{"formula": "BaMg2(BO3)2", "sg": "P-1", "case": "(010) facet, top layer O, then O and MgB, from the bulk band edges", "xc": "DFT-r2SCAN", "electron affinity [eV]": 1.57}
{"formula": "ZnGaAlO4", "sg": "Imma", "case": "(001) facet, top layer half a layer of Zn, then 2 O, from the bulk band edges", "xc": "DFT-HSE06", "electron affinity [eV]": 2.22}
{"formula": "LaLuO3", "sg": "Pnma", "case": "(010) surface, ending in half a plane of LaO over O, from the bulk band edges", "xc": "DFT-HSE06", "electron affinity [eV]": -1.55}
{"formula": "grossite (CaAl4O7)", "case": "(110) facet, top layer half a layer of O, then Al and CaO2, from the bulk band edges", "xc": "DFT-HSE06", "electron affinity [eV]": 1.33}
{"formula": "BaAl2Se4", "sg": "Cccm", "case": "(010) facet, top layer half a layer of Ba, then Se, from the bulk band edges", "xc": "r²SCAN+rVV10", "electron affinity [eV]": 0.88}
{"formula": "CaCO3", "sg": "P-1", "case": "(10-1) surface, ending in 2 O over C, from the bulk band edges", "xc": "DFT-HSE06", "electron affinity [eV]": 0.79}
{"formula": "delafossite LuAgO2", "sg": "R-3m", "case": "(01-12) facet, top layer O, then LuAg, from the bulk band edges", "xc": "DFT-HSE06", "electron affinity [eV]": 2.59}
{"formula": "Sr4CoO6", "sg": "R-3c", "case": "(01-12) facet, top layer half a layer of Sr, then O, from the bulk band edges", "xc": "r²SCAN+U", "electron affinity [eV]": 1.14}
{"formula": "pyrochlore Y2Hf2O7", "case": "(211) facet, top layer half a layer of YHfO, then O, from the bulk band edges", "xc": "DFT-r2SCAN", "electron affinity [eV]": 1.40}
{"formula": "ordered Mg0.75Cd0.25S", "sg": "P-43m", "case": "(110) facet, top layer MgCdS2, then Mg2S2, from the bulk band edges", "xc": "DFT-HSE06", "electron affinity [eV]": 3.41}
{"formula": "Ge3SeS2", "sg": "P2_1/m", "case": "(001) facet, top layer Se, then Ge, from the bulk band edges", "xc": "r²SCAN+rVV10", "electron affinity [eV]": 4.32}
{"formula": "AgGaTeSe", "sg": "Cc", "case": "(11-1) surface, ending in Te over Ga, from the bulk band edges", "xc": "DFT-HSE06", "electron affinity [eV]": 4.26}
{"formula": "PbZrO3", "sg": "Pbam", "case": "(010) surface, ending in 2 O over O, from the bulk band edges", "xc": "DFT-HSE06", "electron affinity [eV]": 2.01}
{"formula": "CuCr2O6", "sg": "P-1", "case": "(01-1) facet, top layer O, then Cr, from the bulk band edges", "xc": "DFT-r2SCAN", "electron affinity [eV]": 6.43}
{"formula": "In3SbS6", "sg": "P2_1/m", "case": "(001) facet, top layer S, then In, S and In, from the bulk band edges", "xc": "DFT-HSE06", "electron affinity [eV]": 4.51}
{"formula": "hexagonal antiperovskite Ba3SbN", "sg": "P63/mmc", "case": "(10-11) surface, ending in half a plane of N over 2 Ba, from the bulk band edges", "xc": "r²SCAN+rVV10", "electron affinity [eV]": 1.37}
{"formula": "TiSi2O6", "sg": "C2/c", "case": "(100) facet, top layer 2 O, then Si, from the bulk band edges", "xc": "DFT-HSE06", "electron affinity [eV]": 4.06}
{"formula": "Ti2Ru3As2", "sg": "R3m", "case": "(10-11) facet, top layer half a layer of As, then Ru, Ti, Ru, As and Ru, from the bulk band edges", "xc": "DFT-HSE06", "electron affinity [eV]": 3.31}
{"formula": "ordered Ge0.3125Si0.6875", "sg": "Cm", "case": "(100) facet, top layer GeSi3, then GeSi3, GeSi3, GeSi3 and GeSi3, from the bulk band edges", "xc": "DFT-HSE06", "electron affinity [eV]": 4.06}
{"formula": "Y6RuI10", "sg": "P-1", "case": "(011) surface, ending in I over I, I, Y, Y and Y, from the bulk band edges", "xc": "r²SCAN+rVV10", "electron affinity [eV]": 3.82}
{"formula": "Sr7Zr(BO3)6", "sg": "R-3", "case": "(10-11) surface, ending in Sr over O, from the bulk band edges", "xc": "DFT-r2SCAN", "electron affinity [eV]": 0.24}
{"formula": "K2Y4Cu4Se9", "sg": "C2/m", "case": "(001) facet, top layer Cu, then Se, from the bulk band edges", "xc": "DFT-r2SCAN", "electron affinity [eV]": 3.87}
{"formula": "LaZnPO", "sg": "P4/nmm", "case": "(101) surface, ending in La over ZnO, from the bulk band edges", "xc": "DFT-r2SCAN", "electron affinity [eV]": 1.99}
{"formula": "MgZn2O3", "sg": "Cc", "case": "(101) surface, ending in MgZn2O3 over MgZn2O3, from the bulk band edges", "xc": "DFT-HSE06", "electron affinity [eV]": 3.58}